PET-MAD-S 1.6 (machine-learned potential) run on Si3GeSn2 (space group No. 156), neutral Si-on-Sn antisite defect (Si_Sn) (site 4 of 4), pure-element reservoirs, 36-atom supercell finished: E_form = -0.2 eV
HSE06 run on ZnBa3O4 (space group No. 167), neutral Ba-on-Zn antisite defect (Ba_Zn), pure-element reservoirs, 32-atom supercell (remark: doubtful: it includes the strain energy of another functional's geometry) finished: E_form = 0.2 eV
r2SCAN+SOC run on Sc2La3Ge3 (space group No. 193), neutral N interstitial defect (N_i), pure-element reservoirs, 32-atom supercell finished: E_form = -3.2 eV
LDA run on LiCa2AgCl6 (space group R3), neutral Ca vacancy (site 2 of 2), 30-atom cell, from the pure elements (remark: doubtful: it includes the strain energy of another functional's geometry) finished: E_form = 8.2 eV